## F-43m ZnS(100) on P-31m PbSb2O6(10-12)
r²SCAN+rVV10 with HSE06 band edges results
valence offset (film less substrate): 0.773 eV
conduction offset (film less substrate): 0.962 eV

## SnS(100) [Pnma]/BaTiO3(11-20) [R3m]
r²SCAN+rVV10 with HSE06 band edges results
valence offset (film less substrate): 2.95 eV
conduction offset (film less substrate): 0.515 eV

## CuScO2(10-10) [P63/mmc]/AgScO2(0001) [R-3m]
r²SCAN+rVV10 with HSE06 band edges results
valence offset (film less substrate): -1.70 eV
conduction offset (film less substrate): -1.57 eV

## LaScO3(100) [Pnma]/BaTiO3(11-20) [R3m]
r²SCAN+rVV10 with HSE06 band edges results
valence offset (film less substrate): -0.0395 eV
conduction offset (film less substrate): 2.13 eV

## Pnma Ca3AsN(100) on Pm-3m Ca3PN(110)
r²SCAN+rVV10 with HSE06 band edges results
valence offset (film less substrate): 0.00498 eV
conduction offset (film less substrate): 0.0173 eV

## KLuS2(10-14) [R-3m]/RbLuS2(10-14) [R-3m]
r²SCAN+rVV10 with HSE06 band edges results
valence offset (film less substrate): -0.135 eV
conduction offset (film less substrate): -0.0855 eV

## NaCl(110) [Fm-3m]/AlSb(110) [F-43m], lattice match 2
r²SCAN+rVV10 with HSE06 band edges results
valence offset (film less substrate): -4.34 eV
conduction offset (film less substrate): 0.788 eV

## BaSnO3(100) [Pm-3m]/Ba3TiS5(001) [I4/mcm]
r²SCAN+rVV10 with HSE06 band edges results
valence offset (film less substrate): -2.43 eV
conduction offset (film less substrate): -2.05 eV

## HfSiO4(100) [I41/amd]/Bi2O2Se(101) [I4/mmm]
r²SCAN+rVV10 with HSE06 band edges results
valence offset (film less substrate): -4.41 eV
conduction offset (film less substrate): 1.94 eV

## Fm-3m ThO2(110) on F-43m CdTe(110)
r²SCAN+rVV10 with HSE06 band edges results
valence offset (film less substrate): -1.51 eV
conduction offset (film less substrate): 3.23 eV

## P63mc AlN(10-10) on Pnma Ca2Sn(001), fit 3
r²SCAN+rVV10 with HSE06 band edges results
valence offset (film less substrate): -3.92 eV
conduction offset (film less substrate): 1.35 eV

## P42/mnm SnO2(110) on Pm-3m TlBr(110)
r²SCAN+rVV10 with HSE06 band edges results
valence offset (film less substrate): -1.81 eV
conduction offset (film less substrate): -0.806 eV

## Fm-3m SrF2(110) on P-62m SrP(10-10)
r²SCAN+rVV10 with HSE06 band edges results
valence offset (film less substrate): -7.25 eV
conduction offset (film less substrate): 0.687 eV

## NiSi3P4(102) [I-42m]/BeSe(110) [F-43m]
r²SCAN+rVV10 with HSE06 band edges results
valence offset (film less substrate): 1.72 eV
conduction offset (film less substrate): -0.701 eV

## Fm-3m CaO(100) on Fm-3m BaSe(100)
r²SCAN+rVV10 with HSE06 band edges results
valence offset (film less substrate): -1.17 eV
conduction offset (film less substrate): 1.47 eV

## InGaAs2(001) [P-4m2] [zincblende (100)]/InP(100) [F-43m], lattice match 2
r²SCAN+rVV10 with HSE06 band edges results
valence offset (film less substrate): 0.488 eV
conduction offset (film less substrate): -0.334 eV

## AlAs(110) [F-43m]/GaN(110) [F-43m]
r²SCAN+rVV10 with HSE06 band edges results
valence offset (film less substrate): 1.22 eV
conduction offset (film less substrate): 0.197 eV

## CdF2(111) [Fm-3m]/Ag2ZnSiS4(010) [Pc]
r²SCAN+rVV10 with HSE06 band edges results
valence offset (film less substrate): -2.98 eV
conduction offset (film less substrate): -0.740 eV

## Si(111) [Fd-3m]/SrAu2O4(110) [I41/a]
r²SCAN+rVV10 with HSE06 band edges results
valence offset (film less substrate): 1.32 eV
conduction offset (film less substrate): -0.696 eV

## Pm-3m RbCaF3(100) on I4/mmm Rb2CaH4(001)
r²SCAN+rVV10 with HSE06 band edges results
valence offset (film less substrate): -3.83 eV
conduction offset (film less substrate): 0.456 eV

## RbHoO2(0001) [R-3m]/HfO2(101) [P42/nmc]
r²SCAN+rVV10 with HSE06 band edges results
remark: 4f levels left out
valence offset (film less substrate): 5.04 eV
conduction offset (film less substrate): 3.80 eV

## MgCl2(0001) [P-3m1]/WS2(0001) [P63/mmc], lattice match 2
r²SCAN+rVV10 with HSE06 band edges results
valence offset (film less substrate): -3.52 eV
conduction offset (film less substrate): 1.98 eV

## Fm-3m RbBr(100) on R-3c RhF3(10-14)
r²SCAN+rVV10 with HSE06 band edges results
valence offset (film less substrate): -0.630 eV
conduction offset (film less substrate): 1.53 eV

## Fm-3m SrS(100) on P42/mnm GeO2(100), fit 3
r²SCAN+rVV10 with HSE06 band edges results
valence offset (film less substrate): 3.78 eV
conduction offset (film less substrate): 3.44 eV